Computed values

Rb4GaI5 (space group I4, No. 79) by MACE-MPA-0 (machine-learned potential) → volume per atom 50 Å3/atom
MgCdZn5Se7 (space group R3m) by r²SCAN → heat of formation -0.9 eV atom⁻¹
MgZnO2 (space group R3m), -3% uniaxial strain along [11-20] by PBEsol (remark: without LO-TO splitting) → maximum zone-center phonon frequency (no LO-TO splitting) 550 cm⁻¹
Mg2Sc2Cu (space group I4/mmm, No. 139) by r²SCAN → volume per atom 21 Å3/atom
GaAl3P3N (space group Amm2, No. 38) by BEEF-vdW (remark: doubtful: the gap is so narrow that the bands may be crossed or inverted) → computed Eg 0.1 eV
Mg2La2Pd (space group I4/mmm, No. 139), -1.5% (001) biaxial strain by HSEsol (remark: doubtful) → strain energy per atom 2.198 meV per atom
Cd3AlGa2Sb3Te3 (space group Cm, No. 8) by r²SCAN → heat of formation -0.4 eV atom⁻¹
SiC (space group P-6m2), at 4 GPa by PBEsol on HSE06 bands with spin–orbit coupling → isotropic average of the electron mobility at T = 300 K 235.7 cm² V⁻¹ s⁻¹, basal-plane component of the electron mobility tensor at 300 K 296.9 cm² V⁻¹ s⁻¹, μe along c at 300 K 113.3 cm² V⁻¹ s⁻¹, direction-averaged hole drift mobility at 300 K 77.31 cm² V⁻¹ s⁻¹, hole drift mobility μp (⊥ c, T = 300 K) 86.75 cm² V⁻¹ s⁻¹, μh,c (300 K) 58.42 cm² V⁻¹ s⁻¹ [lab value: SiC (4H, P63mc): hole mobility 115 cm²/(V s) (along c, 298 K, light doping, 1e14 cm-3); SiC (4H, P63mc) at ambient pressure: electron mobility 1000 cm²/(V s) (in the basal plane), electron mobility 0.1 m²/(V s) (along c), hole mobility 115 cm²/(V s), hole mobility 120 cm²/(V s) (in the basal plane, 298 K); SiC (6H, P63mc): electron mobility 400 cm²/(V s) (298 K, Hall mobility, n-type, donor concentration 1e16 cm-3)]
LiSc2NbO6 (space group R3, No. 146), +1.5% (0001) biaxial strain by MACE-MPA-0 (machine-learned potential) → lowest ω_opt(Γ) (< 0 if imaginary) 133.8 cm⁻¹
hexagonal diamond Si by GW (G0W0@r²SCAN) → computed min. direct gap 1.796 eV [lab value: Si (Fd-3m): smallest direct gap 3.4 eV (298 K, at Γ)]
MgCu2Se2 (space group R-3m, No. 166) by r²SCAN → computed Eg 0.8 eV
RhAl5 (space group I4/mcm, No. 140) by LDA → mean density of states in a window of roughly ±0.4 eV centred on EF 0.334 states/eV per atom
In4AlP4Sb (space group Imm2) by PET-OMAD-S (machine-learned potential) → lowest ω_opt(Γ) (< 0 if imaginary) 40.14 cm⁻¹, directionally averaged lattice thermal conductivity κL at 300 K 10.24 W/m·K, isotropic average of the lattice thermal conductivity tensor at 300 K in the absence of isotopic disorder 10.27 W/m·K
BeTe (space group F-43m) by vdW-DF-cx → heat of formation -0.4 eV atom⁻¹
Pb3SrNb2O9 (space group P-3m1, No. 164) by r²SCAN+rVV10 → heat of formation -2.3 eV atom⁻¹
CuAgB2S4 (space group I-4, No. 82), +2.4% (100) biaxial strain, out-of-plane dimension fixed by r²SCAN (remark: without LO-TO splitting) → maximum zone-center phonon frequency (no LO-TO splitting) 614 cm⁻¹